Computed values

* AgZn2GaO4 (I-42m), at 8 GPa: DFT-r2SCAN volume 12.0 Å³ per atom
* AlGaZnSe2TeS (P1, no. 1): TPSSh theoretical band gap 2.25 eV
* AlSc4AgSe8 (P-42m, no. 111), [100] axis strained uniaxially by +2.4%: DFT-r2SCAN volume 29.1 Å³ per atom
* PbTl5Au6Ba2 (Pm, no. 6): PET-MAD-S 1.6 (machine-learned potential) volume 26.8 Å³ per atom
* AlTi3Mn2S8 (R-3m, no. 166): DFT-HSE06 energy of formation -1.44 eV per atom
* Ba2SiGeTe6 (P-1, no. 2), ordering with P-1 symmetry, 100% of pairs unlike: DFT-PBEsol energy relative to the P1 order -1.090 meV/atom
* MgPb3S2SeTe (I4mm): DFT-PBEsol theoretical band gap 0.48 eV
* A15 SnV3: DFT-HSE06 theoretical band gap 0.00 eV [measured: band gap 0 eV (A15, a metal, no gap)]
* FeTa5 (Cmmm, no. 65), without spin polarization: r2SCAN-L density of states within about 0.4 eV of the Fermi level 0.951 states/eV per atom
* Ru4YSi6 (I-42m, no. 121): PET-OMat-S (machine-learned potential) elastic constant C44 80.15 GPa, Poisson's ratio (Hill average) 0.316, longitudinal speed of sound in a polycrystal 6.364 km/s, transverse speed of sound in a polycrystal 3.301 km/s, elastic Debye temperature 433.8 K
* PbZrBa2O6 (C2/m, no. 12): DFT-HSE06 median energy of the optical transitions 9.308 eV
* Au2Ca4Se (P21/m, no. 11): DFT-PBEsol density of states within about 0.4 eV of the Fermi level 0.562 states/eV per atom